According to HISS, interstitial H near the interface of Al2O3 on cation-terminated In0.5Ga0.5As(001) (0.6 Å into the amorphous Al2O3 from interface 1, the upper cation-terminated (001) face of In0.5Ga0.5As against Al2O3, bonded to 1 O at charge +1, bonded to 1 O at charge -1) (remark: one site in one model; one charge is only metastable; the H stays a proton, with its electrons on the stack's own atoms; not converged with the cell's size; the same calculation in HSE06 missed its lab check) has a thermodynamic charge transition level ε(+1/0) referenced to the In0.5Ga0.5As valence band maximum of 1.95 eV.